Simulation summary

Formula, Symmetry, Functional, ΔE_f [eV atom⁻¹]
LaCo3B2, P6/mmm, r2SCAN, -0.27
LiLa2H4, I4/mmm, r2SCAN, -0.50
MnVCl6, Fdd2, PBE, -1.16
BaCa2(O2)3, P6_3/mcm, r2SCAN, -1.99